compound & symmetry & method & result \\
\hline
GaNbRh$_{2}$ & I4/mmm, no. 139 & r²SCAN & ħω_p 3.23 eV; rms Fermi velocity ⟨v_F²⟩^(1/2) 4.10 ×10⁵ m/s; bulk resistivity × electron mean free path 22.6 ×10⁻¹⁶ Ω m²; lowest plasma frequency ω$_{p}$ 2.24 eV; Drude plasma energy (maximum over directions) 4.60 eV; resistivity × MFP along the best axis 13.1 ×10⁻¹⁶ Ω m² \\
Au$_{3}$Ba$_{3}$As$_{2}$ & Cmcm, no. 63 & r2SCAN+rVV10 & ħω_p 1.39 eV; rms Fermi velocity ⟨v_F²⟩^(1/2) 2.86 ×10⁵ m/s; bulk resistivity × electron mean free path 80.9 ×10⁻¹⁶ Ω m²; lowest plasma frequency ω$_{p}$ 0.55 eV; Drude plasma energy (maximum over directions) 2.27 eV; resistivity × MFP along the best axis 32.5 ×10⁻¹⁶ Ω m² \\
Pt$_{2}$Pd$_{5}$Mg & Pbam, no. 55 & r²SCAN & ħω_p 4.16 eV; rms Fermi velocity ⟨v_F²⟩^(1/2) 2.82 ×10⁵ m/s; bulk resistivity × electron mean free path 10.1 ×10⁻¹⁶ Ω m²; lowest plasma frequency ω$_{p}$ 3.75 eV; Drude plasma energy (maximum over directions) 4.70 eV; resistivity × MFP along the best axis 8.68 ×10⁻¹⁶ Ω m² \\
Al$_{4}$Au$_{3}$CuCa$_{2}$ & P$\bar{4}$m2, no. 115 & r²SCAN & ħω_p 5.11 eV; rms Fermi velocity ⟨v_F²⟩^(1/2) 6.96 ×10⁵ m/s; bulk resistivity × electron mean free path 13.6 ×10⁻¹⁶ Ω m²; lowest plasma frequency ω$_{p}$ 2.94 eV; Drude plasma energy (maximum over directions) 5.91 eV; resistivity × MFP along the best axis 10.2 ×10⁻¹⁶ Ω m² \\
RuTaTi$_{2}$ & P4/mmm, no. 123 & r²SCAN & ħω_p 5.06 eV; rms Fermi velocity ⟨v_F²⟩^(1/2) 4.13 ×10⁵ m/s; bulk resistivity × electron mean free path 8.73 ×10⁻¹⁶ Ω m²; lowest plasma frequency ω$_{p}$ 3.46 eV; Drude plasma energy (maximum over directions) 5.69 eV; resistivity × MFP along the best axis 6.78 ×10⁻¹⁶ Ω m² \\
AuRuLa$_{4}$ & C2/c, no. 15 & r²SCAN & ħω_p 2.03 eV; rms Fermi velocity ⟨v_F²⟩^(1/2) 2.21 ×10⁵ m/s; bulk resistivity × electron mean free path 28.6 ×10⁻¹⁶ Ω m²; lowest plasma frequency ω$_{p}$ 1.83 eV; Drude plasma energy (maximum over directions) 2.18 eV; resistivity × MFP along the best axis 26.1 ×10⁻¹⁶ Ω m² \\
Ga$_{6}$Ni$_{4}$Ba & P$\bar{6}$m2, no. 187 & r²SCAN & ħω_p 4.59 eV; rms Fermi velocity ⟨v_F²⟩^(1/2) 5.92 ×10⁵ m/s; bulk resistivity × electron mean free path 14.9 ×10⁻¹⁶ Ω m²; lowest plasma frequency ω$_{p}$ 3.16 eV; Drude plasma energy (maximum over directions) 6.58 eV; resistivity × MFP along the best axis 7.64 ×10⁻¹⁶ Ω m² \\
PtOsNb$_{6}$ & Pm$\bar{3}$, no. 200 & r²SCAN & ħω_p 3.82 eV; rms Fermi velocity ⟨v_F²⟩^(1/2) 4.14 ×10⁵ m/s; bulk resistivity × electron mean free path 15.4 ×10⁻¹⁶ Ω m² \\
LaSbTe & Pnma & r2SCAN+rVV10 & ħω_p 0.63 eV; rms Fermi velocity ⟨v_F²⟩^(1/2) 3.50 ×10⁵ m/s; bulk resistivity × electron mean free path 559 ×10⁻¹⁶ Ω m²; lowest plasma frequency ω$_{p}$ 0.34 eV; Drude plasma energy (maximum over directions) 0.81 eV; resistivity × MFP along the best axis 405 ×10⁻¹⁶ Ω m² \\
AlAgY & Pnma, no. 62 & r²SCAN & ħω_p 3.55 eV; rms Fermi velocity ⟨v_F²⟩^(1/2) 4.51 ×10⁵ m/s; bulk resistivity × electron mean free path 18.7 ×10⁻¹⁶ Ω m²; lowest plasma frequency ω$_{p}$ 3.14 eV; Drude plasma energy (maximum over directions) 4.11 eV; resistivity × MFP along the best axis 14.0 ×10⁻¹⁶ Ω m² \\
CaZnSb2 & Pnma & r2SCAN+rVV10 & ħω_p 1.17 eV; rms Fermi velocity ⟨v_F²⟩^(1/2) 4.33 ×10⁵ m/s; bulk resistivity × electron mean free path 179 ×10⁻¹⁶ Ω m²; lowest plasma frequency ω$_{p}$ 0.73 eV; Drude plasma energy (maximum over directions) 1.53 eV; resistivity × MFP along the best axis 119 ×10⁻¹⁶ Ω m² \\
SnBi$_{2}$AgSe$_{4}$ & P2/m, no. 10 & r2SCAN+rVV10 & ħω_p 3.84 eV; rms Fermi velocity ⟨v_F²⟩^(1/2) 6.89 ×10⁵ m/s; bulk resistivity × electron mean free path 24.6 ×10⁻¹⁶ Ω m²; lowest plasma frequency ω$_{p}$ 3.01 eV; Drude plasma energy (maximum over directions) 4.98 eV; resistivity × MFP along the best axis 15.5 ×10⁻¹⁶ Ω m² \\
AlPtMg$_{2}$Ba & P4/mmm, no. 123 & r²SCAN & ħω_p 2.22 eV; rms Fermi velocity ⟨v_F²⟩^(1/2) 4.84 ×10⁵ m/s; bulk resistivity × electron mean free path 54.7 ×10⁻¹⁶ Ω m²; lowest plasma frequency ω$_{p}$ 2.20 eV; Drude plasma energy (maximum over directions) 2.24 eV; resistivity × MFP along the best axis 51.4 ×10⁻¹⁶ Ω m² \\
Pt$_{5}$Pd$_{4}$Ru & P4/mmm, no. 123 & r²SCAN & ħω_p 5.33 eV; rms Fermi velocity ⟨v_F²⟩^(1/2) 3.28 ×10⁵ m/s; bulk resistivity × electron mean free path 6.74 ×10⁻¹⁶ Ω m²; lowest plasma frequency ω$_{p}$ 3.79 eV; Drude plasma energy (maximum over directions) 5.95 eV; resistivity × MFP along the best axis 5.32 ×10⁻¹⁶ Ω m² \\
CaPt2B & P6222 & r²SCAN & ħω_p 3.34 eV; rms Fermi velocity ⟨v_F²⟩^(1/2) 4.16 ×10⁵ m/s; bulk resistivity × electron mean free path 19.1 ×10⁻¹⁶ Ω m²; lowest plasma frequency ω$_{p}$ 2.62 eV; Drude plasma energy (maximum over directions) 4.45 eV; resistivity × MFP along the best axis 12.0 ×10⁻¹⁶ Ω m² \\
Zn$_{7}$Co$_{5}$La & Imm2, no. 44 & r²SCAN & ħω_p 3.40 eV; rms Fermi velocity ⟨v_F²⟩^(1/2) 3.60 ×10⁵ m/s; bulk resistivity × electron mean free path 17.4 ×10⁻¹⁶ Ω m²; lowest plasma frequency ω$_{p}$ 2.88 eV; Drude plasma energy (maximum over directions) 3.78 eV; resistivity × MFP along the best axis 15.2 ×10⁻¹⁶ Ω m² \\